RPBE//r²SCAN+rVV10 gives the etch step *MoF4 + *F → MoF5(g) (the Mo is an adatom, and takes F from the terrace) on Mo(110) with 8.0 F/nm² on the terrace (lateral cell area of 1.12 nm²) (remark: not checked against measurements; the open-shell product is less sure; the product is barely a minimum) a ΔE_des of the gaseous product of 1.30 eV.
HSE06 gives the Σ7 (321)[-111] symmetric tilt grain boundary in diamond-cubic Ge (remark: not checked against measurements) an ideal work of separation of 1.78 J/m2.
r²SCAN with half a core hole predicts that an O atom (neighbours In at 2.01 Å (which has 5 O), Ga at 2.04 Å (5 O), In at 2.12 Å (6 O), In at 2.20 Å (5 O)) in non-crystalline In–Ga–Zn oxide with [In]:[Ga]:[Zn] = 10:1:1 (quenched, defect-free, sample ID 3, 1 eV broadening applied, energy calibrant: measured ZnO peak) (remark: such values missed their lab check; a learned potential made the glass) has an oxygen K-edge XAS onset (0.25 Mb cross-section threshold) of 531.76 eV, an O K-edge XAS centroid (528–548 eV) of 539.17 eV, a position of the 1st of 2 absorption peaks at the O K edge of 533.4 eV and an O K-edge XAS peak position (peak 2 of 2) of 539.5 eV.
B2GP-PLYP-D3(BJ)//ωB97X-D3(BJ) predicts that the gas-phase ion-pair formation e⁻ + HfCpH → HfH⁺ + Cp⁻ + e⁻ (remark: not checked against measurements; a ground state's spin is unsure; a structure keeps a stray imaginary mode) has a minimum energy thermochemically required for the reaction at 0 K of 9.61 eV.